| Crystal | System | Method | Remark | Result |
|---|---|---|---|---|
| reaction HCl* → Cl* + H* on Si-terminated CoSi2(111) precovered with 16.1 Si per nm² | 1.12 nm² cell | harmonic transition-state theory on optB88-vdW//rev-vdW-DF2 | the same calculation in rev-vdW-DF2 missed its lab check on clean surfaces' barriers | log10(kf/s⁻¹) at 200 °C 9.7; log10(kf/s⁻¹) at 300 °C 10.1; log10(kf/s⁻¹) at 400 °C 10.4; log10 of the reverse rate constant in s⁻¹ at 300 °C, per site at unit coverages -1.9; log10 of the reaction probability per gas-surface collision at 300 °C -2.2 |
| SiH2F(ads) → SiH2(ads) + F(ads) on Si-terminated NbSi2(10-12) | - | harmonic transition-state theory on r²SCAN+rVV10//rev-vdW-DF2 | the same calculation in rev-vdW-DF2 missed its lab check on barriers; the surface itself rearranges | log10(kf/s⁻¹) at 200 °C 8.2; log10(kf/s⁻¹) at 300 °C 8.9; log10(kf/s⁻¹) at 400 °C 9.4; log10 of the reverse rate constant in s⁻¹ at 300 °C, per site at unit coverages 7.5 |
| bond scission of adsorbed CH3CHCH3 that gives CH3CCH3* and H* on tungsten (110) | - | harmonic transition-state theory on rev-vdW-DF2 | this method missed its lab check on barriers | log10(kf/s⁻¹) at 200 °C 10.0; log10(kf/s⁻¹) at 300 °C 10.5; log10(kf/s⁻¹) at 400 °C 10.9; log10 of the reverse rate constant in s⁻¹ at 300 °C, per site at unit coverages 5.5 |
| reaction cyclo[CH(SiH)CHCHCHCH]* → (Cp)* + SiH* on Co/Si-terminated CoSi(100) | - | harmonic transition-state theory on rev-vdW-DF2 | this method missed its lab check on barriers | log10(kf/s⁻¹) at 200 °C 5.7; log10(kf/s⁻¹) at 300 °C 7.2; log10(kf/s⁻¹) at 400 °C 8.3; log10 of the reverse rate constant in s⁻¹ at 300 °C, per site at unit coverages 8.6 |
| detachment of the CCHCHCHCHCH ring from Mo(cyclo[CCHCHCHCHCH])* on Mo(111), with both the ring and Mo remaining adsorbed | - | harmonic transition-state theory on RPBE//rev-vdW-DF2 | no saddle was found on the path | log10(kf/s⁻¹) at 200 °C 1.6; log10(kf/s⁻¹) at 300 °C 3.9; log10(kf/s⁻¹) at 400 °C 5.5; log10 of the reverse rate constant in s⁻¹ at 300 °C, per site at unit coverages 9.7 |
| the reaction Al(CH2CHCH2)(CH3)2* → Al(CH3)2* + CH2CHCH2* on Al/Ni-terminated NiAl(110) | - | harmonic transition-state theory on RPBE//rev-vdW-DF2 | the saddle has no imaginary mode on a rigid slab | log10(kf/s⁻¹) at 200 °C 11.7; log10(kf/s⁻¹) at 300 °C 12.0; log10(kf/s⁻¹) at 400 °C 12.2; log10 of the reverse rate constant in s⁻¹ at 300 °C, per site at unit coverages 7.9; log10 of the reaction probability per gas-surface collision at 300 °C -7.1 |
| the reaction CHCHCHCCHCH* → CHCHCHC* + C2H2* on Ru(10-11) | - | harmonic transition-state theory on optB88-vdW//rev-vdW-DF2 | the same calculation in rev-vdW-DF2 missed its lab check on barriers | log10(kf/s⁻¹) at 200 °C 5.3; log10(kf/s⁻¹) at 300 °C 6.7; log10(kf/s⁻¹) at 400 °C 7.6; log10 of the reverse rate constant in s⁻¹ at 300 °C, per site at unit coverages 1.3 |
| the reaction Ti(CH2)Cl3* → TiCl3* + CH2* on Al-terminated γ-TiAl(110) | - | harmonic transition-state theory on rev-vdW-DF2 | this method missed its lab check on barriers; the saddle has no imaginary mode on a rigid slab | log10(kf/s⁻¹) at 200 °C 9.8; log10(kf/s⁻¹) at 300 °C 10.4; log10(kf/s⁻¹) at 400 °C 10.8; log10 of the reverse rate constant in s⁻¹ at 300 °C, per site at unit coverages 7.7 |
| splitting of Rh(C2H4)F5* into RhF5* + C2H4* on the mixed aluminum/rhodium-terminated RhAl(110) surface | - | harmonic transition-state theory on r²SCAN+rVV10//rev-vdW-DF2 | the same calculation in rev-vdW-DF2 missed its lab check on barriers; only an estimate, as no saddle converged; further bonds break past the saddle | log10(kf/s⁻¹) at 200 °C 3.7; log10(kf/s⁻¹) at 300 °C 5.6; log10(kf/s⁻¹) at 400 °C 6.9; log10 of the reverse rate constant in s⁻¹ at 300 °C, per site at unit coverages -8.3 |
| bond scission of adsorbed CH3CH(C)NCHCNCCH2 that gives CH3CH(C)NCHCNCCH* and H* on nickel (111) | - | harmonic transition-state theory on RPBE//rev-vdW-DF2 | close to its periodic image, so may depend on the cell's size | log10(kf/s⁻¹) at 200 °C 8.3; log10(kf/s⁻¹) at 300 °C 9.2; log10(kf/s⁻¹) at 400 °C 9.9; log10 of the reverse rate constant in s⁻¹ at 300 °C, per site at unit coverages 6.8 |
| bond scission of adsorbed CH3CHCH2 that gives CH3CHCH* and H* on iridium (111) | - | harmonic transition-state theory on RPBE//rev-vdW-DF2 | - | log10(kf/s⁻¹) at 200 °C 10.0; log10(kf/s⁻¹) at 300 °C 10.5; log10(kf/s⁻¹) at 400 °C 10.8; log10 of the reverse rate constant in s⁻¹ at 300 °C, per site at unit coverages 8.4; log10 of the reaction probability per gas-surface collision at 300 °C -4.4 |
| the reaction Al(C2H5)* → Al* + C2H5* on Al/Ir-terminated IrAl(110) | - | harmonic transition-state theory on r²SCAN+rVV10//rev-vdW-DF2 | the same calculation in rev-vdW-DF2 missed its lab check on barriers; a much lower path may exist | log10(kf/s⁻¹) at 200 °C -6.0; log10(kf/s⁻¹) at 300 °C -2.8; log10(kf/s⁻¹) at 400 °C -0.6; log10 of the reverse rate constant in s⁻¹ at 300 °C, per site at unit coverages 4.6 |
| reaction TaNF* → TaN* + F* on N-terminated ε-TaN(10-11) | - | harmonic transition-state theory on r²SCAN+rVV10//rev-vdW-DF2 | the same calculation in rev-vdW-DF2 missed its lab check on barriers | log10(kf/s⁻¹) at 200 °C 1.8; log10(kf/s⁻¹) at 300 °C 3.7; log10(kf/s⁻¹) at 400 °C 5.0; log10 of the reverse rate constant in s⁻¹ at 300 °C, per site at unit coverages 6.7 |
| reaction between surface-bound Al(C2H5) and H that leaves Al and C2H6 adsorbed on an Al3Ti(110) surface terminated by aluminum | - | harmonic transition-state theory on RPBE//rev-vdW-DF2 | - | common logarithm of the rate constant of the forward reaction in s⁻¹ per site, at 200 °C and unit coverages -5.0; common logarithm of the rate constant of the forward reaction in s⁻¹ per site, at 300 °C and unit coverages -1.8; common logarithm of the rate constant of the forward reaction in s⁻¹ per site, at 400 °C and unit coverages 0.4; log10 of the reverse rate constant in s⁻¹ at 300 °C, per site at unit coverages -4.6 |
| the reaction Ni(tmeda)* → Ni(CH3N(CH2)CH2CH2N(CH3)CH3)* + H* on Ni/Si-terminated NiSi(111) | tmeda: tetramethylethylenediamine | harmonic transition-state theory on optB88-vdW//rev-vdW-DF2 | the same calculation in rev-vdW-DF2 missed its lab check on barriers | log10(kf/s⁻¹) at 200 °C 0.7; log10(kf/s⁻¹) at 300 °C 3.2; log10(kf/s⁻¹) at 400 °C 4.9; log10 of the reverse rate constant in s⁻¹ at 300 °C, per site at unit coverages -1.4 |
| cleavage of a bond to I in SiI2OCH(CH2N(CH3)2)(CH3)* forming SiIOCH(CH2N(CH3)2)(CH3)* and I* on δ-Ni2Si(100) with Ni termination (lattice constants b < a < c) | - | harmonic transition-state theory on r²SCAN+rVV10//rev-vdW-DF2 | the same calculation in rev-vdW-DF2 missed its lab check on barriers | log10(kf/s⁻¹) at 200 °C 10.4; log10(kf/s⁻¹) at 300 °C 10.8; log10(kf/s⁻¹) at 400 °C 11.0; log10 of the reverse rate constant in s⁻¹ at 300 °C, per site at unit coverages 6.5 |